{"compound": "interstitial As at the Σ5 (001) twist grain boundary in diamond-cubic Si", "system": "charge 0e, solute coverage 1/1.48 nm⁻²", "method": "HSE06", "remark": "not checked against measurements", "E_seg at the most stable segregation site, relative to an interstitial site in bulk Si (negative if bound) [eV]": -2.12}